{"compound": "HgTl(110)", "space_group": "Pm-3m", "system": "slab thickness = 13.3 Å", "method": "HSE03+SOC", "work function φ [eV]": 3.8}
{"compound": "ZrPdNiSn", "space_group": "F-43m", "system": "Zr-site Ta (Ta_Zr), 1 out of 8", "method": "GGA-PBEsol", "N(E) within ~0.4 eV of E_F [states/eV per atom]": 0.489}
{"compound": "Mg2CdZn2Se5(11-20)", "space_group": "R3m", "system": "slab thickness = 6.2 Å", "method": "HISS", "VBM depth below vacuum [eV]": 6.6}
{"compound": "RbAu2PSe4", "space_group": "I222", "method": "DFT-LDA", "calculated band gap E_g [eV]": 1.3}